DFT results

Task: estimate the transition-state theory on r²SCAN+rVV10 (no better than guessing on published processes) result for the initial uptake of MoOCl4 after the inhibitor (dimethylamino)trimethylsilane (100 Pa; a full layer wherever it stays) on clean W(110) compared with amorphous SiO2 with an OH density of 4.1 nm⁻² (precursor at 10 Pa) (remark: this method missed its lab check on sticking probabilities; first steps on ideal surfaces, not a film's selectivity; one patch of a glass that a learned potential made; the slab has a lower form; this approach missed its lab check on selectivity; uptake on W(110) may be too high).
Answer: log10 of the uptake selectivity for W(110) over SiO2 (ratio of rates) at 250 °C 18.9